First-principles data

At the r2SCAN+U level, orthorhombic perovskite yttrium cobaltite shows a smallest eigenvalue of the κ_lat tensor (r2SCAN+U, T = 300 K) of 10.63 W/(m K), a κL,max/κL,min (r2SCAN+U, 300 K) of 1.0, a mean fractional phonon linewidth ⟨Γ/ω⟩ at room temperature from r²SCAN+U of 1.2 %, a 4-phonon to total scattering rate ratio τ_4ph⁻¹/τ_tot⁻¹ for heat-carrying modes (phonon BTE, r2SCAN+U, 300 K) of 4 %, a lattice thermal conductivity along the most conductive direction at room temperature (BTE, r2SCAN+U) of 11.02 W/(m K) and a r2SCAN+U BTE phonon MFP at 50% thermal conductivity accumulation at room temperature of 68.1 nm.